First-principles data

r²SCAN predicts that a (112)-oriented ThZnN2 surface (space group Pnma, orthorhombic) (remark: on (112), C next to Th, H to N and Th) has a kinetic barrier to dissociative adsorption of CH4 gas with the r2SCAN meta-GGA of 0.62 eV, a r²SCAN barrier height ΔE‡ for dissociating adsorbed CH4 of 0.83 eV and a r2SCAN TS energy for CH4 dissociation relative to the gas-phase molecule and clean surface of 0.62 eV.

r²SCAN gives a (001)-oriented Th2ZnN2 surface (space group I4/mmm, tetragonal) (remark: on the Th side of (001), next to Th) a kinetic barrier to dissociative adsorption of CH4 gas with the r2SCAN meta-GGA of 0.84 eV, a r2SCAN TS energy for CH4 dissociation relative to the gas-phase molecule and clean surface of 0.84 eV and an adsorption energy ΔE_ads of CH4 dissociated into neighboring fragments, calculated with r2SCAN of -0.67 eV.

r²SCAN predicts that a (011)-oriented Tl2La5 surface (space group Pnma, orthorhombic) (remark: on (011), next to La) has a kinetic barrier to dissociative adsorption of CH4 gas with the r2SCAN meta-GGA of 0.64 eV, a r²SCAN barrier height ΔE‡ for dissociating adsorbed CH4 of 0.84 eV, a r2SCAN TS energy for CH4 dissociation relative to the gas-phase molecule and clean surface of 0.64 eV and an adsorption energy ΔE_ads of CH4 dissociated into neighboring fragments, calculated with r2SCAN of -0.61 eV.

r²SCAN predicts that a (110)-oriented Sr3Ge2 surface (space group P4/mbm, tetragonal) (remark: on (110), C next to Sr, H to Ge and Sr) has a kinetic barrier to dissociative adsorption of CH4 gas with the r2SCAN meta-GGA of 0.90 eV, a r²SCAN barrier height ΔE‡ for dissociating adsorbed CH4 of 1.04 eV, a r2SCAN TS energy for CH4 dissociation relative to the gas-phase molecule and clean surface of 0.90 eV and an adsorption energy ΔE_ads of CH4 dissociated into neighboring fragments, calculated with r2SCAN of 0.19 eV.